r2SCAN+D3(BJ)-ATM predicts that ZnHfSiO5 (C2/c, #15) has an electron effective mass m* of 0.50 m_e. r2SCAN meta-GGA predicts that ZrRhP (F-43m, #216) has an electron effective mass m* of 0.47 m_e. HLE17 gives B5P2AsSb2 (C2, #5) (remark: doubtful) an electron effective mass m* of 0.33 m_e. r2SCAN meta-GGA predicts that ordered InTe0.75S0.25 (Pm, #6) (remark: doubtful: it relaxed to a cell whose proportions differ from the given one's by over 8%) has an electron effective mass m* of 0.32 m_e.